Calculated properties

Formula  Space group  Method  Volume [Å³ per atom]
trigonal K3LiCd2F9  No. 164  r2SCAN  15
monoclinic RbKSiSeS2  No. 12  r2SCAN+rVV10  29
monoclinic Rb3CaV2O8  No. 12  r2SCAN  17
monoclinic Ba6PtAu2  No. 14  r2SCAN  44
cubic Cu3MoS4  No. 215  r2SCAN  20
orthorhombic Ba2CrThTe7  No. 62  r2SCAN+rVV10  34
orthorhombic K2Ba3Br8  No. 65  r2SCAN+rVV10  37
HgMnPoO6  P312  r2SCAN  13
triclinic C17H10N2O4  No. 2  r2SCAN+rVV10  10
trigonal AgAuTa2S4  No. 164  r2SCAN  19
monoclinic Cu3MoCl9  No. 9  r2SCAN+rVV10  25
tetragonal ScZrTe2  No. 99  r2SCAN+rVV10  26